First-principles data

Calculations on LaYCu2GeSi (space group P3m1) with DFT-r2SCAN yield a resistivity times mean free path along worst axis of 60.4 ×10⁻¹⁶ Ω m².
With DFT-r2SCAN, we obtain for Hf3Ti4TaN8 (space group R-3m, No. 166) a resistivity times mean free path along worst axis of 7.56 ×10⁻¹⁶ Ω m².
Calculations on Ti3Co4Sn (space group P4/mmm, No. 123) with DFT-r2SCAN yield a resistivity times mean free path along worst axis of 25.0 ×10⁻¹⁶ Ω m² and a spin polarisation of current of 93 %.
With r²SCAN+U, we obtain for MnRhTeO6 (space group P-31c) a resistivity times mean free path along worst axis of 58.6 ×10⁻¹⁶ Ω m² and a spin polarisation of current of 100 %.
Calculations on Pt2AuTe3 (space group P-3m1, No. 164) with DFT-r2SCAN yield a resistivity times mean free path along worst axis of 35.4 ×10⁻¹⁶ Ω m².
With DFT-r2SCAN, we obtain for YMg6Cu6 (space group Immm) a resistivity times mean free path along worst axis of 17.2 ×10⁻¹⁶ Ω m².
With DFT-r2SCAN, we obtain for WFeNi2 (space group I4/mmm, No. 139) a resistivity times mean free path along worst axis of 12.7 ×10⁻¹⁶ Ω m² and a spin polarisation of current of -33 %.
With DFT-r2SCAN, we obtain for MgRh4Zn7 (space group P-1) a resistivity times mean free path along worst axis of 22.2 ×10⁻¹⁶ Ω m².